formula & space group & functional & result \\
\hline
BaPbHf2O6 & R3 & r2SCAN & formation energy from the elements -3.22 eV per atom \\
VWNi₂B₂ & Pmn2₁ & r2SCAN & bulk modulus B0 308 GPa \\